crystal & method & remark & result \\
\hline
CH3* → CH2* + H* on the Si-terminated TaSi2(10-12) surface & optB88-vdW//rev-vdW-DF2 & the same calculation in rev-vdW-DF2 missed its lab check & barrier height from the adsorbed reactant to the transition state 0.77 eV \\
Si2Cl6* decomposition to 2 SiCl3* over silicon-terminated TiSi(210) (axis convention b < c < a) & optB88-vdW//rev-vdW-DF2 & the same calculation in rev-vdW-DF2 missed its lab check; DFT didn't follow the whole path & barrier height from the adsorbed reactant to the transition state 0.39 eV; energy of the activated complex relative to the reactant in the gas phase -0.72 eV \\
the reaction Al(CH3)2ClI* → Al(CH3)2Cl* + I* on Al-terminated γ-TiAl(110) & rev-vdW-DF2 & this method missed its lab check & barrier height from the adsorbed reactant to the transition state 0.55 eV \\
the reaction CH2CHCHCH2O* → CH2CHCHCHO* + H* on Ru(0001) & optB88-vdW//rev-vdW-DF2 & the same calculation in rev-vdW-DF2 missed its lab check & barrier height from the adsorbed reactant to the transition state 0.54 eV \\